According to r2SCAN, CuNiFeGd in No. 160 has a volume of 15.5 Å³/atom. At the PBEsol level, Ti4ON4 in I4/m shows a volume of 9.8 Å³/atom. According to r2SCAN, TlCuZrS3 in Cmcm has a volume of 21.7 Å³/atom. According to r2SCAN, MoLu2O6 in No. 15 has a volume of 12.2 Å³/atom.